DFT results

According to transition-state theory on r²SCAN+rVV10, Si3H8 adsorbed on a-SiO2 in the dried state (surface concentration of free OH: 1.4/nm²) with Si sites that are strained and exposed (1.45 nm² surface unit cell) (remark: not checked against measurements; one patch of a glass that a learned potential made; the slab has a lower form) has a Arrhenius activation energy of molecular desorption (250 °C) of 0.45 eV, a log10 of the prefactor of molecular desorption in s⁻¹ (250 °C) of 17.1, a log10 of the rate constant of molecular desorption in s⁻¹ (150 °C) of 11.7 and a log10 of the rate constant of molecular desorption in s⁻¹ (250 °C) of 12.8.